First-principles data

When a free-standing (111) slab of polar orthorhombic (Pca21) HfO2 with 4 cation layers (polarization along c, 1 F⁻ adsorbed on the positive surface and 1 O replaced by F on the negative surface per 45 Å² cell) is calculated with r²SCAN+rVV10 (remark: not checked against measurements; the k-mesh can miss a band edge), the electron affinity (from the bulk band edge, polarization's positive face) is 2.95 eV and the electron affinity (from the bulk band edge, polarization's negative face) is 2.36 eV.
We ran r²SCAN+rVV10 on a freestanding ZrO2 membrane with (100) faces and 6 cation layers, derived from the monoclinic P21/c polymorph (NH3 uptake: 1 per 28 Å² per face) (remark: not checked against measurements; sensitive to the arrangement of H; the k-mesh can miss a band edge) and found that its electron affinity (from the bulk band edge, mean of both faces) is 1.69 eV.